Simulation summary

Sr-Ca-Sn compound SrCaSn in P4/nmm
functional: r²SCAN
electric field gradient (EFG) Vzz at strontium nuclei: 1.33 ×10²¹ V/m²
Sr-site field-gradient asymmetry parameter: 0.00
magnitude of the Sr quadrupole coupling constant: 9.79 MHz
frequency of the uppermost Sr NQR line: 1.63 MHz
electric field gradient (EFG) Vzz at calcium nuclei: 0.057 ×10²¹ V/m²
Ca-site field-gradient asymmetry parameter: 0.00